Relaxed structures from a DFT study of an O vacancy near the interface of amorphous SiO2 on β-Ga2O3(-201)

They can include metastable forms and reference structures, such as a clean host or a free molecule. Learned potentials proposed many of the starting structures, and made any amorphous part.

A reaction's end (Ga60H2O155Si33, charge +2), relaxed in r2SCAN:
250
Lattice="10.5862 0 0 0.3246 10.5813 0 0 0 27.0751" pbc="T T T"
Ga 4.074 6.845 0.317
Ga 7.973 0.606 0.373
Ga 10.244 2.897 0.651
Ga 1.738 4.771 0.702
O 9.765 1.111 0.842
O 3.491 5.176 0.872
O 5.798 7.181 0.923
O 8.032 9.406 0.903
O 1.405 3.038 1.143
O 8.952 6.534 1.057
O 2.06 0.336 1.238
Ga 6.358 8.848 1.321
O 10.732 8.902 1.271
O 6.932 1.641 1.442
O 3.016 8.005 1.413
O 4.099 2.391 1.506
O 6.276 4.486 1.492
O 5.12 10.12 1.549
O 9.062 3.852 1.619
O 0.825 5.969 1.735
Ga 4.535 4.102 2.238
Ga 0.128 0.088 2.284
Ga 7.423 3.242 2.327
Ga 9.015 8.472 2.282
Ga 5.3 1.221 2.357
Ga 2.454 2.103 2.424
Ga 6.561 6.119 2.353
Ga 1.46 7.551 2.446
Ga 3.503 9.617 2.428
Ga 9.676 5.464 2.547
O 7.179 8.013 2.995
O 0.765 1.527 3.338
O 9.505 10.062 3.288
O 2.959 3.685 3.436
O 5.062 5.689 3.427
O 10.019 7.296 3.437
O 1.682 9.319 3.35
O 3.463 0.75 3.486
O 5.765 2.88 3.487
O 7.939 5.331 3.479
O 6.332 0.12 3.687
O 8.498 2.296 3.711
O 4.501 8.559 3.721
O 10.68 4.402 3.796
O 2.285 6.559 3.844
Ga 8.011 0.611 4.185
Ga 10.207 2.689 4.215
Ga 1.82 4.83 4.251
Ga 4.02 6.885 4.285
Ga 6.17 9.053 4.272
Ga 1.527 9.418 5.234
Ga 3.396 0.937 5.319
Ga 5.578 3.078 5.286
Ga 7.76 5.215 5.309
Ga 9.923 7.313 5.297
O 5.066 1.418 5.932
O 7.254 3.56 5.931
O 0.999 7.785 5.917
O 3.185 9.852 5.902
O 9.429 5.663 5.962
O 8.716 8.496 6.044
O 0.043 0.027 6.055
O 7.869 0.709 6.087
O 2.244 2.14 6.117
O 10.074 2.803 6.109
O 4.425 4.252 6.118
O 1.663 4.92 6.136
O 6.576 6.403 6.078
O 3.838 7.038 6.145
O 5.999 9.163 6.114
Ga 9.377 10.033 7.044
Ga 6.079 0.355 7.141
Ga 0.686 1.556 7.093
Ga 8.288 2.444 7.096
Ga 2.88 3.67 7.129
Ga 10.499 4.539 7.121
Ga 5.035 5.787 7.114
Ga 2.068 6.669 7.109
Ga 7.185 7.92 7.117
Ga 4.219 8.803 7.135
O 9.477 1.199 8.132
O 5.443 7.556 8.141
O 7.59 9.672 8.124
O 6.766 1.862 8.236
O 1.087 3.313 8.189
O 8.948 3.925 8.219
O 3.266 5.42 8.154
O 0.523 6.073 8.183
O 2.681 8.197 8.169
O 4.846 10.346 8.175
O 10.365 8.971 8.319
O 1.668 0.51 8.384
O 3.886 2.63 8.43
O 6.057 4.735 8.383
O 8.199 6.837 8.396
Ga 9.92 7.279 8.837
Ga 7.759 5.126 8.885
Ga 1.488 9.397 8.851
Ga 3.36 0.952 8.987
Ga 5.575 3.062 8.982
Ga 9.334 1.302 9.958
Ga 0.936 3.427 10.042
Ga 3.117 5.536 9.992
Ga 5.273 7.677 9.974
Ga 7.381 9.842 9.96
O 9.086 10.24 10.519
O 4.801 5.996 10.554
O 6.975 8.14 10.552
O 0.366 1.793 10.653
O 2.598 3.905 10.669
O 9.767 7.33 10.734
O 1.283 9.43 10.708
O 3.14 1.16 10.825
O 7.643 5.16 10.809
O 1.991 6.784 10.769
O 4.237 8.912 10.802
O 5.933 0.344 10.892
O 5.583 3.243 10.865
O 10.326 4.575 10.96
O 8.271 2.233 11.343
Ga 7.968 6.931 11.523
Ga 10.199 9.159 11.637
Ga 0.485 6.17 11.707
Ga 2.65 8.395 11.707
Ga 1.459 0.716 11.925
Ga 5.733 4.933 11.852
Ga 6.391 1.835 11.957
Ga 3.535 2.819 12.027
Ga 8.765 4.061 11.974
Ga 4.619 10.496 11.989
H 8.731 8.719 12.424
O 10.354 0.137 12.686
O 6.402 6.535 12.682
O 2.903 10.009 12.708
O 4.764 1.61 12.848
O 4.203 4.43 12.892
O 0.637 7.857 12.862
Ga 9.106 1.372 13.005
O 1.93 2.301 12.966
O 1.399 5.16 13.039
O 8.998 6.058 12.958
O 3.563 7.295 12.987
O 7.009 3.807 13.188
O 9.677 3.093 13.376
H 8.23 8.448 13.427
O 7.443 0.759 13.48
O 5.575 9.491 13.503
Ga 3.075 5.679 13.623
Ga 5.263 7.683 13.563
Ga 0.843 3.532 13.76
O 7.765 8.138 14.329
Si 8.552 6.595 14.455
Si 0.639 7.882 14.497
Ga 6.975 10.037 14.479
Si 7.011 3.977 14.834
O 0.941 9.388 14.934
O 1.754 6.856 15.062
O 9.893 7.176 15.15
O 7.786 5.393 15.204
O 4.984 7.158 15.286
O 9.443 0.568 15.542
O 7.73 2.661 15.498
O 5.546 4.016 15.522
O 0.769 4.197 15.469
O 3.184 5.163 15.687
Si 1.548 5.493 15.979
Si 0.609 10.472 16.075
O 1.292 1.134 16.295
Si 8.198 1.333 16.254
O 6.97 0.13 16.357
O 3.315 2.8 16.439
Si 4.231 4.118 16.439
Si 4.919 7.961 16.645
O 4.026 9.343 16.696
O 6.495 8.403 16.932
Si 2.224 2.002 17.325
O 0.998 5.961 17.387
O 0.537 9.567 17.396
O 8.635 1.596 17.748
Si 6.876 9.694 17.812
O 4.329 7.14 17.91
O 4.542 4.585 17.957
O 8.065 4.151 18.12
O 3.17 1.03 18.179
Si 3.914 10.074 18.166
O 1.357 2.899 18.353
O 5.521 10.109 18.613
O 9.166 6.416 18.689
Si 4.908 5.933 18.822
O 6.509 6.176 18.835
Si 0.201 6.269 18.77
O 8.153 9.566 18.773
Si 8.331 2.738 18.856
Si 1.066 9.204 18.895
O 2.68 9.393 18.994
Si 7.92 5.456 19.093
O 0.781 7.67 19.286
O 6.938 2.303 19.562
O 9.679 2.793 19.735
Si 0.594 3.409 19.715
O 0.539 5.025 19.719
O 10.639 10.126 19.784
Si 9.067 9.837 20.147
O 4.283 5.971 20.302
O 7.928 4.899 20.607
O 8.086 0.496 20.906
Si 6.875 1.553 21.019
O 1.304 3.011 21.081
O 9.084 8.615 21.206
O 5.461 0.808 21.253
O 3.264 10.245 21.69
Si 4.362 5.587 21.907
Si 7.28 4.322 21.998
Si 4.088 0.78 22.132
O 3.514 2.271 22.077
O 7.288 2.697 22.081
O 5.718 4.72 22.069
Si 2.311 3.306 22.314
O 3.005 4.766 22.255
O 0.822 8.804 22.506
Si 9.755 8.695 22.706
Si 2.117 9.766 22.809
O 4.467 6.843 22.919
O 8.228 4.918 23.147
O 1.175 0.587 23.288
O 9.212 10.049 23.438
O 9.216 7.38 23.485
O 4.479 0.508 23.673
O 1.491 3.082 23.717
O 3.013 9.17 24.011
Si 8.22 6.231 24.099
O 6.675 6.604 24.254
Si 0.916 1.716 24.394
Si 5.173 7.168 24.38
O 5.489 8.754 24.61
Si 4.355 9.877 24.632
O 9.919 1.598 24.731
Si 8.973 0.247 24.864
O 8.715 5.833 25.568
O 4.234 6.687 25.59
O 7.665 0.729 25.655
O 1.658 1.424 25.821
O 9.906 9.67 25.85
O 4.059 10.447 26.121
O 0.228 7.223 26.327
O 1.779 9.377 26.349
Si 2.243 0.166 26.677
O 10.678 4.633 26.728
Si 0.343 8.783 26.688
Si 9.76 6.045 26.756

A reaction's end (Ga60H2O155Si33, charge +2), relaxed in r2SCAN:
250
Lattice="10.5862 0 0 0.3246 10.5813 0 0 0 27.0751" pbc="T T T"
Ga 4.09 6.824 0.292
Ga 7.988 0.593 0.363
Ga 10.254 2.89 0.632
Ga 1.751 4.76 0.69
O 9.771 1.11 0.849
O 3.502 5.164 0.868
O 5.81 7.168 0.905
O 8.046 9.394 0.896
O 1.408 3.033 1.146
O 8.972 6.543 1.061
O 2.062 0.33 1.226
Ga 6.371 8.835 1.291
O 10.763 8.883 1.271
O 6.942 1.631 1.426
O 3.031 7.988 1.393
O 4.104 2.381 1.484
O 6.285 4.48 1.471
O 5.131 10.105 1.526
O 9.07 3.852 1.595
O 0.839 5.957 1.728
Ga 4.546 4.089 2.218
Ga 0.142 0.076 2.272
Ga 5.307 1.211 2.329
Ga 7.433 3.236 2.3
Ga 6.57 6.111 2.336
Ga 9.03 8.446 2.261
Ga 2.463 2.091 2.409
Ga 1.476 7.541 2.43
Ga 3.513 9.604 2.401
Ga 9.69 5.453 2.537
O 7.188 7.998 2.978
O 0.78 1.508 3.336
O 1.699 9.305 3.34
O 9.517 10.043 3.272
O 2.973 3.67 3.429
O 5.075 5.676 3.416
O 10.031 7.28 3.431
O 3.473 0.737 3.46
O 5.772 2.875 3.459
O 7.949 5.32 3.458
O 6.336 0.114 3.662
O 8.508 2.289 3.686
O 4.505 8.55 3.702
O 10.688 4.389 3.785
O 2.292 6.552 3.839
Ga 8.019 0.601 4.143
Ga 10.217 2.675 4.195
Ga 1.83 4.818 4.233
Ga 6.176 9.043 4.238
Ga 4.031 6.874 4.267
Ga 1.545 9.405 5.217
Ga 3.389 0.937 5.288
Ga 5.567 3.088 5.252
Ga 7.764 5.205 5.283
Ga 9.936 7.295 5.282
O 5.059 1.422 5.889
O 7.25 3.552 5.897
O 0.999 7.785 5.92
O 3.2 9.85 5.888
O 0.059 0.009 6.048
O 7.879 0.692 6.049
O 9.429 5.652 5.952
O 8.739 8.479 6.041
O 2.239 2.141 6.085
O 10.073 2.785 6.088
O 4.416 4.256 6.092
O 1.653 4.921 6.12
O 6.581 6.392 6.053
O 3.848 7.038 6.13
O 6.019 9.158 6.083
Ga 8.288 2.431 7.043
Ga 9.397 10.023 7.017
Ga 6.087 0.357 7.064
Ga 0.696 1.55 7.074
Ga 2.876 3.666 7.109
Ga 10.5 4.534 7.107
Ga 5.035 5.783 7.096
Ga 2.068 6.663 7.091
Ga 7.196 7.898 7.083
Ga 4.231 8.796 7.117
O 9.471 1.177 8.108
O 3.251 5.421 8.13
O 5.463 7.559 8.12
O 2.678 8.194 8.145
O 7.616 9.662 8.076
O 6.761 1.851 8.176
O 1.085 3.31 8.166
O 8.954 3.898 8.191
O 0.512 6.082 8.184
O 4.887 10.338 8.153
O 1.69 0.5 8.348
O 6.059 4.721 8.341
O 3.886 2.614 8.385
O 8.201 6.831 8.39
O 10.337 9.008 8.385
Ga 7.762 5.104 8.848
Ga 9.913 7.288 8.848
Ga 1.5 9.399 8.838
Ga 5.573 3.049 8.943
Ga 3.379 0.937 8.962
Ga 7.242 9.848 9.835
Ga 9.296 1.489 9.895
Ga 0.945 3.435 10.027
Ga 3.06 5.565 9.965
Ga 5.255 7.679 9.957
O 4.754 6.008 10.492
O 0.366 1.793 10.598
O 2.593 3.921 10.641
O 6.966 8.165 10.564
O 8.979 10.357 10.618
O 7.631 5.141 10.745
O 4.186 8.95 10.67
O 1.301 9.458 10.697
O 5.942 0.406 10.815
O 3.134 1.164 10.79
O 5.492 3.256 10.817
O 1.949 6.807 10.783
O 9.727 7.409 10.763
O 10.321 4.58 10.947
O 8.161 2.392 11.053
H 8.294 0.16 11.453
Ga 7.91 6.852 11.493
Ga 0.442 6.168 11.737
Ga 2.715 8.383 11.711
Ga 10.313 9.125 11.664
Ga 5.655 4.92 11.776
Ga 1.474 0.723 11.881
Ga 6.428 1.916 11.933
Ga 8.75 3.982 11.914
Ga 3.553 2.809 11.988
Ga 4.644 10.495 11.954
H 8.744 8.874 12.518
O 6.355 6.439 12.614
O 10.371 0.146 12.664
O 2.925 10.011 12.681
O 4.792 1.602 12.794
O 1.932 2.305 12.924
O 4.179 4.42 12.869
O 8.986 6.036 12.898
O 0.613 7.868 12.881
O 1.403 5.177 13.03
O 3.622 7.289 12.986
O 6.995 3.67 13.123
O 5.713 9.366 13.126
O 7.586 0.675 13.174
O 9.698 3.028 13.345
Ga 7.483 9.474 13.426
Ga 9.275 1.264 13.572
Ga 3.085 5.692 13.623
Ga 0.86 3.546 13.729
Ga 5.351 7.634 13.655
Si 8.454 6.566 14.4
O 7.478 7.879 14.391
Si 0.564 7.878 14.522
Si 6.981 3.875 14.78
O 0.858 9.393 14.963
O 7.811 5.25 15.108
O 1.688 6.865 15.072
O 9.79 7.198 15.093
O 7.659 2.523 15.423
O 0.75 4.191 15.44
O 4.894 7.227 15.354
O 9.339 0.56 15.478
O 5.518 3.983 15.472
O 3.16 5.165 15.639
Si 1.521 5.487 15.968
Si 0.552 10.479 16.108
O 1.206 1.165 16.281
Si 8.102 1.307 16.388
O 3.262 2.805 16.394
Si 4.205 4.107 16.399
Si 4.895 8.027 16.723
O 6.927 0.307 16.832
O 3.948 9.372 16.784
O 6.432 8.464 17.086
Si 2.175 2.028 17.306
O 0.966 5.934 17.38
O 0.431 9.624 17.442
O 8.944 1.746 17.663
O 4.507 4.581 17.915
O 4.274 7.142 17.945
Si 6.798 9.758 17.977
O 3.097 1.065 18.183
O 8.093 4.135 18.154
Si 3.846 10.107 18.246
O 1.334 2.961 18.324
O 9.15 6.414 18.683
Si 4.88 5.92 18.805
O 6.483 6.134 18.796
Si 10.768 6.275 18.766
O 5.404 10.102 18.778
Si 8.464 2.73 18.858
Si 0.987 9.238 18.939
O 8.043 9.518 18.983
Si 7.904 5.457 19.089
O 2.583 9.462 19.061
O 0.746 7.685 19.261
O 7.097 2.155 19.511
Si 0.647 3.451 19.733
O 0.559 5.065 19.747
O 9.739 2.827 19.83
O 10.565 10.121 19.855
O 4.29 5.92 20.306
Si 9.013 9.789 20.275
O 7.911 4.948 20.618
Si 6.922 1.543 21.023
O 8.075 0.43 21.105
O 1.43 3.037 21.053
O 5.457 0.895 21.219
O 9.114 8.538 21.294
O 3.294 10.292 21.71
Si 4.382 5.602 21.923
O 7.308 2.728 22.042
Si 7.291 4.347 22.003
O 5.731 4.736 22.119
Si 4.134 0.808 22.156
O 3.549 2.293 22.23
O 3.026 4.799 22.32
Si 2.342 3.336 22.355
O 0.881 8.79 22.536
Si 9.822 8.647 22.763
Si 2.157 9.783 22.821
O 4.505 6.882 22.912
O 8.256 4.911 23.156
O 1.185 0.589 23.309
O 9.269 9.999 23.487
O 9.308 7.337 23.567
O 4.607 0.455 23.659
O 1.449 3.107 23.715
O 3.066 9.192 24.015
Si 8.254 6.213 24.12
O 6.715 6.626 24.24
Si 0.903 1.732 24.392
Si 5.202 7.16 24.387
Si 4.407 9.885 24.647
O 9.907 1.606 24.733
O 5.506 8.731 24.72
Si 8.986 0.24 24.878
O 8.702 5.797 25.602
O 4.258 6.62 25.572
O 7.664 0.713 25.651
O 1.635 1.441 25.828
O 9.925 9.7 25.905
O 4.069 10.507 26.108
O 0.233 7.222 26.316
O 1.806 9.372 26.335
Si 2.246 0.179 26.659
O 10.698 4.631 26.719
Si 0.37 8.778 26.687
Si 9.773 6.04 26.756

A reaction's end (Ga60H2O155Si33, charge +2), relaxed in r2SCAN:
250
Lattice="10.5862 0 0 0.3246 10.5813 0 0 0 27.0751" pbc="T T T"
Ga 4.098 6.82 0.284
Ga 7.994 0.587 0.359
Ga 10.26 2.886 0.621
Ga 1.757 4.756 0.681
O 9.776 1.106 0.848
O 3.508 5.162 0.864
O 5.816 7.161 0.906
O 8.051 9.389 0.895
O 1.411 3.032 1.146
O 8.978 6.536 1.057
O 2.067 0.332 1.226
Ga 6.375 8.829 1.287
O 10.766 8.88 1.267
O 6.949 1.622 1.426
O 3.038 7.985 1.385
O 4.112 2.375 1.482
O 6.293 4.472 1.472
O 5.138 10.1 1.525
O 9.079 3.841 1.598
O 0.845 5.949 1.727
Ga 4.552 4.084 2.213
Ga 0.146 0.073 2.267
Ga 5.313 1.204 2.327
Ga 7.44 3.226 2.298
Ga 6.578 6.104 2.334
Ga 9.035 8.442 2.257
Ga 2.469 2.085 2.403
Ga 1.482 7.539 2.416
Ga 3.518 9.601 2.395
Ga 9.695 5.447 2.531
O 7.194 7.992 2.977
O 0.785 1.504 3.334
O 1.704 9.301 3.329
O 9.523 10.036 3.271
O 2.98 3.665 3.422
O 5.085 5.668 3.416
O 10.033 7.274 3.425
O 3.481 0.732 3.458
O 5.779 2.865 3.459
O 7.955 5.313 3.461
O 6.341 0.107 3.664
O 8.509 2.281 3.692
O 4.511 8.546 3.697
O 10.689 4.388 3.789
O 2.299 6.548 3.826
Ga 8.025 0.59 4.148
Ga 10.221 2.67 4.186
Ga 1.835 4.815 4.217
Ga 6.182 9.036 4.237
Ga 4.035 6.87 4.253
Ga 1.54 9.399 5.204
Ga 3.401 0.922 5.288
Ga 5.583 3.061 5.253
Ga 7.772 5.191 5.284
Ga 9.937 7.289 5.274
O 5.071 1.402 5.902
O 7.259 3.54 5.909
O 1.008 7.768 5.898
O 3.195 9.836 5.876
O 0.053 0.007 6.023
O 9.431 5.649 5.962
O 8.735 8.463 6.043
O 7.878 0.674 6.055
O 2.247 2.125 6.084
O 10.076 2.783 6.082
O 4.433 4.233 6.092
O 1.67 4.907 6.107
O 6.6 6.374 6.077
O 3.861 7.022 6.119
O 6.016 9.139 6.083
Ga 9.395 10.014 7.013
Ga 6.088 0.328 7.096
Ga 0.691 1.537 7.06
Ga 8.299 2.415 7.055
Ga 2.883 3.651 7.094
Ga 10.509 4.516 7.091
Ga 5.042 5.766 7.084
Ga 2.082 6.649 7.07
Ga 7.196 7.898 7.096
Ga 4.232 8.786 7.101
O 9.48 1.173 8.1
O 3.272 5.406 8.123
O 5.467 7.542 8.124
O 2.693 8.172 8.131
O 7.595 9.629 8.105
O 4.854 10.332 8.131
O 6.779 1.83 8.181
O 1.084 3.299 8.158
O 8.953 3.899 8.197
O 0.536 6.052 8.166
O 1.675 0.492 8.338
O 10.382 8.961 8.296
O 3.884 2.61 8.388
O 6.05 4.712 8.358
O 8.196 6.832 8.44
Ga 7.754 5.094 8.838
Ga 9.941 7.269 8.791
Ga 1.514 9.381 8.812
Ga 3.362 0.932 8.944
Ga 5.581 3.018 8.914
Ga 9.323 1.304 9.926
Ga 5.258 7.676 9.945
Ga 7.387 9.814 9.925
Ga 0.905 3.432 10.012
Ga 3.088 5.53 9.953
O 4.777 5.999 10.526
O 9.091 10.222 10.495
O 0.361 1.792 10.615
O 2.571 3.9 10.629
O 1.98 6.786 10.745
O 9.784 7.381 10.711
O 6.944 8.125 10.662
O 4.178 8.925 10.665
O 1.311 9.438 10.668
O 5.941 0.356 10.791
O 3.111 1.15 10.775
O 5.591 3.193 10.786
O 7.586 5.154 10.782
O 10.29 4.611 10.923
O 8.282 2.259 11.265
Ga 8.059 6.88 11.386
Ga 10.26 9.191 11.592
Ga 5.632 4.824 11.735
Ga 0.497 6.171 11.705
Ga 2.67 8.387 11.673
Ga 1.467 0.707 11.897
Ga 6.399 1.813 11.941
Ga 8.738 4.044 11.943
Ga 4.625 10.483 11.897
Ga 3.482 2.781 12.005
H 8.714 8.885 12.508
O 10.367 0.151 12.655
O 2.925 9.994 12.669
O 4.74 1.591 12.764
O 4.143 4.388 12.832
O 6.154 6.368 12.796
O 0.591 7.88 12.837
O 1.893 2.29 12.945
O 8.889 6.104 12.901
Ga 9.119 1.392 12.99
O 1.385 5.149 13.012
O 3.541 7.292 12.981
O 5.706 9.399 13.105
O 6.975 3.73 13.152
O 7.455 0.732 13.317
O 9.666 3.11 13.347
Ga 7.494 9.502 13.431
Ga 3.063 5.664 13.614
H 6.526 5.925 13.571
Ga 5.15 7.803 13.723
Ga 0.83 3.53 13.77
Si 8.472 6.642 14.443
O 7.457 7.908 14.403
Si 0.592 7.917 14.486
Si 6.994 3.863 14.826
O 0.908 9.411 14.942
O 1.69 6.862 15.026
O 7.757 5.318 15.087
O 9.82 7.24 15.093
O 4.847 7.278 15.396
O 7.69 2.562 15.481
O 5.51 3.995 15.477
O 0.732 4.223 15.454
O 9.287 0.434 15.562
O 3.157 5.168 15.622
Si 1.519 5.516 15.967
Si 0.509 10.477 16.098
O 1.166 1.176 16.283
Si 8.13 1.279 16.381
O 3.236 2.811 16.394
Si 4.19 4.103 16.403
Si 4.872 8.068 16.779
O 3.923 9.404 16.824
O 6.881 0.367 16.86
O 6.41 8.504 17.112
Si 2.133 2.034 17.3
O 0.976 5.987 17.374
O 0.505 9.582 17.425
O 8.938 1.747 17.68
O 4.489 4.594 17.913
O 4.257 7.156 17.976
Si 6.779 9.814 17.99
O 8.097 4.154 18.15
O 3.055 1.093 18.204
O 1.308 2.988 18.315
Si 3.827 10.143 18.287
O 9.15 6.436 18.675
Si 4.878 5.924 18.811
O 6.479 6.141 18.774
Si 10.77 6.301 18.769
O 5.386 10.143 18.805
Si 8.457 2.743 18.851
Si 1 9.243 18.941
O 8.028 9.547 18.987
Si 7.905 5.475 19.082
O 2.593 9.475 19.118
O 0.752 7.696 19.294
O 7.086 2.192 19.522
Si 0.633 3.468 19.73
O 0.556 5.083 19.739
O 9.724 2.855 19.84
O 10.562 10.141 19.829
O 4.303 5.913 20.315
Si 9.016 9.816 20.263
O 7.897 4.982 20.616
Si 6.934 1.569 21.029
O 1.426 3.06 21.048
O 8.091 0.46 21.101
O 5.472 0.917 21.241
O 9.119 8.566 21.285
O 3.309 10.31 21.719
Si 4.387 5.608 21.933
Si 7.298 4.368 22.003
O 7.325 2.75 22.051
O 5.735 4.744 22.143
Si 4.144 0.83 22.165
O 3.547 2.31 22.229
O 3.026 4.814 22.33
Si 2.338 3.351 22.352
O 0.891 8.808 22.527
Si 9.831 8.668 22.751
Si 2.166 9.798 22.819
O 4.511 6.896 22.912
O 8.271 4.936 23.148
O 1.188 0.6 23.312
O 9.28 10.019 23.481
O 9.32 7.361 23.562
O 4.606 0.481 23.673
O 1.448 3.119 23.715
O 3.07 9.206 24.018
Si 8.266 6.236 24.11
O 6.728 6.649 24.235
Si 0.908 1.743 24.393
Si 5.213 7.175 24.382
Si 4.411 9.899 24.649
O 9.915 1.615 24.747
O 5.51 8.746 24.72
Si 8.993 0.248 24.877
O 7.669 0.717 25.65
O 8.711 5.811 25.592
O 4.272 6.626 25.567
O 1.644 1.452 25.829
O 9.922 9.698 25.902
O 4.074 10.511 26.115
O 0.245 7.222 26.317
O 1.805 9.382 26.333
Si 2.25 0.186 26.658
O 10.701 4.629 26.714
Si 9.78 6.042 26.75
Si 0.373 8.78 26.681
